First-principles data

- GaHf2C (R3m): r2SCAN mean Bader basin volume (Hf) 13.9 Å³, mean Bader basin volume (Ga) 23.5 Å³, mean Bader basin volume (C) 13.6 Å³